First-principles data

| formula | symmetry | case | theory | remark | result |
|---|---|---|---|---|---|
| Ti3Ru2Cu | P4/mmm | - | DFT-PBEsol | - | DOS within ~0.4 eV of E<sub>F</sub> 0.680 states/eV per atom |
| IrSc<sub>6</sub>Sb<sub>2</sub>(10-10) | P-62m, no. 189 | film thickness 13.2 Å | DFT-PBEsol | - | DOS within ~0.2 eV of E<sub>F</sub> 1.208 states/eV per atom |
| InZr<sub>2</sub>ScN | P4/mmm, no. 123 | neutral Zr vacancy defect, simulation box of 30 atoms | OFR2 | - | DOS within ~0.4 eV of E<sub>F</sub> 0.569 states/eV per atom |
| PbFrCO<sub>3</sub>F(11-20) | P-6m2, no. 187 | film thickness 5.4 Å | DFT-PBEsol | - | ionization energy 5.31 eV |
| Al<sub>2</sub>InP<sub>2</sub>Sb | Cm, no. 8 | - | DFT-r2SCAN | - | enthalpy of formation -0.46 eV per atom |
| CrAsTe | P2<sub>1</sub>3, no. 198 | - | r2SCAN+rVV10 | - | maximum atom-resolved spin moment 3.126 μB |
| VCa<sub>3</sub>N<sub>3</sub> | Cmcm, no. 63 | Pb replacing vanadium, 1 of 4 replaced | DFT-r2SCAN | - | ΔE<sub>sub</sub> 4.71 eV |
| Sn<sub>4</sub>Cu<sub>2</sub>Ni(010) | C2/m, no. 12 | film thickness 6.2 Å | HSE12 | - | vacuum work function 4.43 eV |
| Pd<sub>3</sub>W | Fmmm, no. 69 | - | HSE03 | - | calculated E<sub>g</sub> 0.00 eV |
| Ga<sub>5</sub>InP<sub>5</sub>As | Cm, no. 8 | neutral P-on-Ga antisite (site 2 of 5), 36 atoms per supercell, pure elements as reference | SevenNet-0 (machine-learned potential) | - | formation enthalpy 0.65 eV |
| TiPt3Si6 | P3m1 | - | DFT-HSE06 | - | DOS within ~0.4 eV of E<sub>F</sub> 0.295 states/eV per atom |
| Sn<sub>6</sub>CuNi | R-3, no. 148 | - | DFT-PBEsol | - | unit-cell edge length a 6.188 angstrom; lattice parameter c 16.26 angstrom; mass per unit volume 7.711 g/cm3; mean nearest-neighbor separation 2.531 angstrom; smallest interatomic separation 2.519 angstrom |
| Cu<sub>2</sub>SrO<sub>2</sub> | I4<sub>1</sub>/amd, no. 141 | Ag replacing Cu, 1 of 12 replaced | SevenNet-0 (machine-learned potential) | - | ΔE<sub>sub</sub> 0.56 eV |
| A15 AuV<sub>3</sub> | - | Mo replacing Au, 1 of 8 replaced | MACE-MPA-0 (machine-learned potential) | - | ΔE<sub>sub</sub> 0.16 eV |
| GaTaO4 | Pnc2 | (110) surface, 8.5 Å film | DFT-PBEsol | - | surface formation energy 1.36 J/m2 |
| Al<sub>2</sub>ZnY<sub>8</sub>(100) | C2/m, no. 12 | film thickness 8.8 Å | HISS | - | vacuum work function 3.26 eV |
| Cu<sub>2</sub>IrMg<sub>4</sub>(0001) | R-3m, no. 166 | film thickness 21.1 Å | DFT-r2SCAN | - | mean nearest-neighbor separation 2.611 angstrom; film thickness t from the outermost nuclear positions 19.46 angstrom; smallest interatomic separation 2.549 angstrom |
| Zn<sub>4</sub>Pd<sub>2</sub>Pt<sub>3</sub> | P-3m1, no. 164 | neutral Pd vacancy defect, simulation box of 36 atoms | DFT-PBEsol | - | DOS within ~0.4 eV of E<sub>F</sub> 0.323 states/eV per atom |
| CsLiZrF6 | P312 | - | DFT-r2SCAN | - | m<sub>h</sub>* (harmonic average over directions) 2.394 m₀ |
| Ga<sub>2</sub>Cs<sub>2</sub>AsPO | Cm, no. 8 | - | DFT-PBEsol | doubtful | static relative permittivity 12.3 |
| Cu<sub>5</sub>Ru(100) | C2/m, no. 12 | film thickness 3.8 Å | r2SCAN+SOC | - | DOS within ~0.2 eV of E<sub>F</sub> 0.780 states/eV per atom |
| Sr3NbAl2O9 | P-3m1 | La substituting for Sr (site 2 of 2), 11.1% La | DFT-HSE06 | - | DOS within ~0.4 eV of E<sub>F</sub> 0.262 states/eV per atom |
| AlIrO<sub>4</sub>(100) | Cmmm, no. 65 | film thickness 6.2 Å | DFT-PBEsol | - | DOS within ~0.2 eV of E<sub>F</sub> 0.449 states/eV per atom |
| In<sub>2</sub>ZnPdPt<sub>2</sub>Hf<sub>3</sub>(010) | Amm2, no. 38 | film thickness 12.9 Å | HSE03 | - | calculated E<sub>g</sub> 0.00 eV |